Computed values

## saddle point for the gas-phase WH(O)F₃ + BH₃ → WH₂(O)F₂ + BH₂F ligand-exchange reaction, singlet pathway, elementary step 2 of 2
ωB97X-D3(BJ) results
length of the W–F bond that is cleaved in the reaction: 2.67 Å
MBO of the W–F bond that breaks in the reaction: 0.08
length of the B–H bond that is cleaved in the reaction: 2.77 Å
MBO of the B–H bond that breaks in the reaction: 0.00
W-H internuclear distance for the bond formed in going from reactants to products: 1.70 Å
Mayer bond order of the new W–H bond made by the reaction: 0.95

## the product complex of the gas-phase ligand exchange WO(CH3)2F2 + Al(CH3)3 → WO(CH3)3F + Al(CH3)2F, singlet
ωB97X-V results
length of the W–F bond that is cleaved in the reaction: 2.31 Å
MBO of the W–F bond that breaks in the reaction: 0.23
length of the Al–C bond that is cleaved in the reaction: 3.53 Å
MBO of the Al–C bond that breaks in the reaction: 0.00
W-C internuclear distance for the bond formed in going from reactants to products: 2.11 Å
Mayer bond order of the new W–C bond made by the reaction: 1.11